Calculated properties

cadmium metaniobate [C2/m] by MS-PBEl (remark: doubtful) → hole mass (harmonic mean over directions) 1.309 m_e
Bi2SSe2, neutral Se vacancy (6-fold site) in a sheet, 35-atom cell by GAM (remark: doubtful) → electron affinity 4.95 eV
VMoSiGe3 [Cm] by rSCAN (remark: doubtful: it includes the strain energy of another functional's geometry) → energy of mixing from VMoGe4 and VMoSi4 in the Cmme structure 22.44 meV/atom
(010) yttrium(III) selenide surface [C2/c], 6.0 Å film by WC → ionization potential 5.19 eV
(110) Au5AgZn4 surface [P4/mmm], 6.4 Å film by HSE06 → work function 4.68 eV
ScTi3 [P63/mmc], Lu dopant on a Sc site, 1 in 6 by HSE06 → density of states within about 0.4 eV of the Fermi level 0.708 states/eV per atom
Cu2ZnGeTe4 [I-42m], Cr substituting for Zn, 1 in 4 by r²SCAN → substitution energy 0.77 eV
Mg2Ga [P63/mmc], Li dopant on a Mg site, 1 in 36 by PBEsol (remark: doubtful) → substitution energy -0.17 eV
Pt2S2SeTe [P3m1] by rVV10 → density of states within about 0.4 eV of the Fermi level 0.287 states/eV per atom
(010) CdSiPAs surface [Cc], 12.2 Å film by HISS → calculated smallest direct gap 1.949 eV
(11-20) Zr2PbC MAX phase surface, 8.4 Å film by vdW-DF → work function 3.11 eV
Cd5Zn3Se6Te2 [R3m] by HSE06 → lattice constant a 4.291 Å, lattice constant c 84.97 Å
SiSe [Cmc21], sheet, 1 layer by LDA → hole mass (harmonic mean over directions) 1.049 m_e
ordered InTe0.5Se0.375S0.125 [P3m1], Sb dopant on a Te site (site 1 of 4), 1 in 12 by rVV10 → substitution energy 1.19 eV
(100) PbBiO2F surface [P21/m], 12.3 Å film by HISS → ionization potential 6.27 eV
(100) Mg2Pd surface [I4/mcm], 12.6 Å film by LDA (remark: doubtful) → density of states within about 0.2 eV of the Fermi level 0.470 states/eV per atom
ordered Sn0.8Ge0.2S0.8Se0.2 [Cm], Al dopant on a Sn site (site 1 of 4), 1 in 12 by HSE06 (remark: doubtful: it includes the strain energy of another functional's geometry) → substitution energy -0.40 eV
ordered Rb0.5K0.5MnF3 [I-42m] by LDA+U (remark: not the ground state) → largest spin moment on one atom 4.549 μB
Cu3AsS4 [I-42m], P substituting for As, 1 in 4 by r²SCAN → substitution energy -0.58 eV
Li2ThTl2S4 [C2/m], neutral Li-on-Th antisite, 36-atom cell, from the pure elements by MACE-MPA-0 (machine-learned potential) → defect formation energy 6.22 eV
ilmenite-type zinc metastannate, Be dopant on a Sn site, 1 in 8 by PBEsol → net spin moment of the cell 2 μB, largest spin moment on one atom 0.257 μB
Sn2Ge2Si3 [Cm], neutral vacant Sn site (next to 3 Ge and 1 Sn), 42-atom cell, from the pure elements by PET-OMat-S (machine-learned potential) → defect formation energy 1.33 eV
CuZnF5 [C2/c], neutral vacant F site (site 3 of 3), 28-atom cell by WC (remark: not the ground state; doubtful: the moment doesn't fit the electron count, so bands are partly filled on this k-mesh) → net spin moment of the cell 5.543 μB, largest spin moment on one atom 0.965 μB
(0001) ZrTi6Ge4 surface [R-3m], 14.0 Å film by vdW-DF2 → work function 4.86 eV